Computed values

Task: estimate the ωB97M-V//ωB97X-D3(BJ) result for gaseous Al(CF3)Cl⁻ (anion of: chloro(trifluoromethyl)aluminium).
Answer: multiplicity of the electronic ground state 1